Calculated properties

Compound; Space group; System; Functional; Relative DMFT spectral weight of the magnetic ions at the poorer gap edge (taken as 0 for no gap or a gap set by a wide band) [%]
GaMn2NaO4; I-42m; double counting: following, kelvin: 600; PBEsol+DMFT at 600 K; 0.0